Simulation summary

When Cl on O's site in amorphous In-Ga-Zn oxide (In:Ga:Zn = 1:4:1) (at an O site originally bonded to Ga at 1.82 Å, Zn at 1.96 Å, In at 2.08 Å) is calculated with HISS (remark: a learned potential made the glass; not checked against measurements; one site in one model), the reaction energy E_r for occupying the vacant O site from ½Cl₂ (charge state going from 0 to +1, electron chemical potential at the CBM, negative if downhill) is -1.02 eV and the reaction energy E_r for occupying the vacant O site from ½Cl₂ (charge state going from +2 to +1, electron chemical potential at the CBM, negative if downhill) is -3.46 eV. We ran rev-vdW-DF2//r²SCAN+rVV10 on the ligand transfer O* + PCl3 → O-PCl2* + Cl*, which hands Cl to a top Hf atom (originally bonded to 6 O) on adsorbate-free m-HfO₂(-111) (1.31 nm² cell) (remark: not checked against measurements; the ligand ends on another atom) and found that its reaction energy ΔE_r from the isolated reactants to the product is -2.46 eV and its lowest reaction energy found among the sites, separated reactants to product is -2.56 eV. When the gas-phase reaction Zn(acac)2 + HF → ZnF(acac) + Hacac (acac: acetylacetonato) is calculated with ωB97M-V//PBE0-D3(BJ) (remark: not checked against measurements), the reaction enthalpy change, ΔH_rxn (298 K) is 58.2 kJ/mol, the Gibbs free energy of reaction at 298 K and 1 bar is 40 kJ/mol, the Gibbs free energy of reaction at 500 K and 1 bar is 27 kJ/mol and the Gibbs free energy of reaction at 700 K and 1 bar is 15 kJ/mol. We ran r²SCAN on Be-doped m-Hf₀.₅Zr₀.₅O₂ (P21/c), 3.12 cat% Be, with 1.56% compensating O vacancies (clamped to the polar phase's (001) plane at 0% biaxial strain, in its own lowest orientation, one quasi-random Zr16Hf15BeO63 cell) (remark: not checked against measurements) and found that its calculated bandgap energy (counting any defect levels) is 4.15 eV. When the reaction Al(CH3)2Cl* → Al(CH3)2* + Cl* on Al/Ni-terminated NiAl(110) is calculated with optB88-vdW//rev-vdW-DF2 (remark: this method puts whole depositions too far uphill), the ΔE_r (each adsorbed species calculated separately) is 0.27 eV. We ran LAK on r²SCAN geometries on an O atom (bonded to 4 Zn; 3.66 Å from the defect) at an O vacancy holding two H (charge +2; as one H on metal and a hydroxyl; the missing O was bonded to 4 Zn; nearest metals Zn at 2.0 Å, Zn at 2.3 Å, Zn at 2.3 Å, Zn at 2.3 Å and Zn at 3.5 Å) in amorphous In-Ga-Zn oxide (In:Ga:Zn = 1:1:4) (remark: such values missed their lab check; a learned potential made the glass) and found that its ¹⁷O quadrupolar coupling constant C_Q is 1.63 MHz. We ran HSE06 on r²SCAN geometries on a Zn atom (bonded to 4 O; 2.87 Å from the defect) at an O vacancy holding one H (charge -1; as H on metal; the missing O was bonded to 1 In and 3 Zn; nearest metals Zn at 1.5 Å, Zn at 1.7 Å, Zn at 1.8 Å, Zn at 2.6 Å and Zn at 2.9 Å) in amorphous In-Zn-O with In:Zn = 1:3 (remark: such values missed their lab check; a learned potential made the glass; metals trap two of the electrons, and in HSE06 such forms are almost never as stable as charge +1) and found that its ⁶⁷Zn quadrupolar coupling constant C_Q is -21.4 MHz. We ran PBEsol + Boltzmann transport with electron-phonon scattering on hexagonal close-packed Zr and found that its ρ_a(295 K), phonon-limited is 51.7 uOhm cm, its ρ_ph along the c axis at 295 K is 41.9 uOhm cm, its 295 K lattice-scattering resistivity ρ_ph (harmonic mean over the three principal axes) is 48.0 uOhm cm and its electron mean free path at 295 K, ρλ/ρ_ph is 2.65 nm. When the dipolar dissociation (DD) channel e⁻ + TiHF → H⁻ + [TiF]⁺ + e⁻ (gas phase) is calculated with ωB97M-V//ωB97X-D3(BJ) (remark: not checked against measurements), the thermochemical threshold E_th(0 K) is 8.91 eV. We ran ωB97M-V//ωB97X-D3(BJ) on the gas-phase dissociation N(OH)⁺ → N⁺ + OH (remark: not checked against measurements) and found that its 0 K dissociation energy is 7.92 eV. We ran r²SCAN on Al₀.₇₅Sc₀.₂₅N (wurtzite), B content 8.33% of cation sites ((0001) film at -1% biaxial strain, one quasi-random Al32Sc12B4N48 cell, uniform polarization reversal through the layered hexagonal structure) (remark: not checked against measurements) and found that its ferroelectric switching barrier is 265.6 meV per formula unit and its E_reversed − E_initial (dopants fixed in place) is 11.4 meV per formula unit. We ran r²SCAN+rVV10 on an I atom (bonded to C, and to 3 Ru of the surface) of intact adsorbed EtI on bare Ru(0001) (coverage 0.99 per nm²) (remark: at best metastable, as a reacted form is lower) and found that its r(I-C) is 2.26 Å, its min. I-Ru bond length (to surface) is 2.68 Å, its d_max(I–Ru) to the surface is 3.24 Å and its Δz above the uppermost heavy atom of the adsorbate-free surface is 2.3 Å. We ran r²SCAN+rVV10 on Sr-doped tetragonal (P42/nmc) Hf₀.₅Zr₀.₅O₂ with Sr on 6.25% of cation sites and compensating vacancies on 3.12% of O sites (clamped to the polar phase's (111) plane at 0% biaxial strain, in its own lowest orientation, one quasi-random Hf15Zr15Sr2O62 cell) (remark: the tetragonal cell is distorted, and is tetragonal only on average) and found that its CN_eff(O) is 3.4 and its mean bond distance of O to its bonded neighbours is 2.151 Å. When atomic Al adsorbed on Al-terminated Ni₂Al₃(10-11) (1.21 nm² cell) is calculated with RPBE//rev-vdW-DF2 (remark: not checked against measurements), the E_f per adsorbate at 0.8 nm⁻² (average, referenced to bulk Al) is -0.10 eV, the E_f per adsorbate at 2.5 nm⁻² (average, referenced to bulk Al) is -0.18 eV and the E_f per adsorbate at 4.1 nm⁻² (average, referenced to bulk Al) is -0.12 eV. When the reaction SiH3(g) + H* → SiH4(g) (abstraction by a radical) at a surface Si atom at a step's edge on H-covered Si(001)-2×1 with unrebonded SB steps (4.73 nm² cell) is calculated with transition-state theory on HSE06-D3(BJ)//r²SCAN+rVV10 with a CCSD(T) cluster correction (remark: r2SCAN+rVV10 missed its lab check on barriers; a barrierless path may exist), the log10 of the gas-surface reaction rate in s⁻¹ per free site at a reactant gas pressure of 1 Torr and 400 °C is 4.1, the log10 of the gas-surface reaction rate in s⁻¹ per free site at a reactant gas pressure of 1 Torr and 600 °C is 4.0, the log10 of the gas-surface reaction rate in s⁻¹ per free site at a reactant gas pressure of 1 Torr and 800 °C is 4.1 and the log10 of the gas-surface reaction rate in s⁻¹ per free site at a reactant gas pressure of 1 Torr and 1000 °C is 4.1. We ran B2GP-PLYP-D3(BJ)//ωB97X-D3(BJ) on the gas-phase dissociative electron attachment e⁻ + WO2(NMe2)2 → WO(NMe2)2 + O⁻ (remark: not checked against measurements) and found that its thermochemical threshold E_th(0 K) is 5.91 eV.